Computed values

When lead substituting for titanium (Pb_Ti) (site 1 of 3) in monoclinic SnTi5N6 (No. 12) (1 in 10) is calculated with LDA, the density of states within about 0.4 eV of the Fermi level is 0.394 states/eV per atom.
We ran SCAN on monoclinic W3NbSe2S2Te4 (No. 6) (remark: doubtful: the average over energy may be far from the value at the Fermi level itself, and can even change the other way) and found that its density of states within about 0.4 eV of the Fermi level is 0.301 states/eV per atom.
We ran PBE+D3 on the neutral oxygen interstitial (O_i) in orthorhombic calcium diantimonide (No. 63) (30-atom cell) and found that its density of states within about 0.4 eV of the Fermi level is 0.263 states/eV per atom.
We ran PBE on hexagonal GaRu3 (No. 194) and found that its density of states within about 0.4 eV of the Fermi level is 1.293 states/eV per atom.
We ran vdW-DF-cx on a neutral tungsten vacancy (Vac_W) in trigonal VWS2Se2 (No. 156) (24-atom cell) and found that its density of states within about 0.4 eV of the Fermi level is 0.588 states/eV per atom, its spin polarisation near the Fermi level is -6.39 %, its net spin moment of the cell is 2.659 μB and its largest spin moment on one atom is 0.631 μB.
When hexagonal NbCrS4 (No. 187) is calculated with rVV10 (remark: doubtful: a missing or small moment may come from starting with too little spin, or none), the density of states within about 0.4 eV of the Fermi level is 0.496 states/eV per atom.
When Sb substituting for Nb (site 2 of 2) in TaNb2WO8 (Cmm2) (12.5% Sb) is calculated with PBE, the density of states within about 0.4 eV of the Fermi level is 0.358 states/eV per atom.
When Ta substituting for Mo in Nb2WMoS8 (Pmm2) (1 in 4) is calculated with PBE+D3(BJ) (remark: doubtful), the density of states within about 0.4 eV of the Fermi level is 0.459 states/eV per atom.
We ran WC on zinc substituting for gallium (Zn_Ga) in cubic GaReBe4 (No. 216) (1 in 4) and found that its density of states within about 0.4 eV of the Fermi level is 0.465 states/eV per atom.
When molybdenum substituting for bismuth (Mo_Bi) (site 2 of 4) in trigonal Bi2Se (No. 164) (4.17% Mo) is calculated with PBE (remark: doubtful), the density of states within about 0.4 eV of the Fermi level is 0.463 states/eV per atom.
When monoclinic TiZr2Hf3N6 (No. 12) is calculated with r2SCAN, the density of states within about 0.4 eV of the Fermi level is 0.328 states/eV per atom.
When a neutral Cu vacancy in hcp Cu (P63/mmc) (under +2% of biaxial strain in the (0001) plane, 36-atom cell) is calculated with PBEsol, the density of states within about 0.4 eV of the Fermi level is 0.312 states/eV per atom.
We ran PBE on a neutral H interstitial in NiAg2Al3 (P4/mmm) (24-atom cell) and found that its density of states within about 0.4 eV of the Fermi level is 0.299 states/eV per atom.
When orthorhombic ZnPtIn (No. 74) is calculated with r2SCAN, the density of states within about 0.4 eV of the Fermi level is 0.300 states/eV per atom.
When molybdenum substituting for hafnium (Mo_Hf) (6-fold site) in tetragonal Hf3Ge2 (No. 127) (1 in 18) is calculated with r2SCAN, the density of states within about 0.4 eV of the Fermi level is 0.531 states/eV per atom.
We ran PBEsol on tellurium substituting for antimony (Te_Sb) (site 3 of 4) in trigonal ordered In0.75Ga0.25Sb (No. 156) (6.25% Te) and found that its density of states within about 0.4 eV of the Fermi level is 0.115 states/eV per atom.
When gallium substituting for germanium (Ga_Ge) (3-fold site) in hexagonal Cr3Ge2 (No. 187) (1 in 12) is calculated with rVV10, the density of states within about 0.4 eV of the Fermi level is 0.749 states/eV per atom.
When bismuth substituting for tellurium (Bi_Te) (site 6 of 8) in monoclinic ordered W0.75Mo0.25Te2 (No. 6) (12.5% Bi) is calculated with PBE+D3(BJ), the density of states within about 0.4 eV of the Fermi level is 0.373 states/eV per atom.
We ran r2SCAN on Sb substituting for Se in PdSe2 (Pa-3) (12.5% Sb) and found that its density of states within about 0.4 eV of the Fermi level is 0.515 states/eV per atom.
We ran r2SCAN on Nb substituting for Hf in HfNi2Sb (P63/mmc) (25% Nb) and found that its density of states within about 0.4 eV of the Fermi level is 0.506 states/eV per atom.
We ran PBEsol on lead substituting for arsenic (Pb_As) in tetragonal CuYAsP (No. 129) (12.5% Pb) (remark: doubtful) and found that its density of states within about 0.4 eV of the Fermi level is 0.239 states/eV per atom.
We ran WC on a neutral platinum vacancy (V_Pt) in L1₁-ordered CuPt (32-atom cell) and found that its density of states within about 0.4 eV of the Fermi level is 0.540 states/eV per atom.
We ran PBE on a neutral Sc vacancy in rock-salt ScN (Fm-3m) (32-atom cell) and found that its density of states within about 0.4 eV of the Fermi level is 0.261 states/eV per atom.
We ran PBEsol on a neutral hafnium vacancy (V_Hf) in rhombohedral TiZr2HfN4 (No. 160) (32-atom cell) and found that its density of states within about 0.4 eV of the Fermi level is 0.312 states/eV per atom.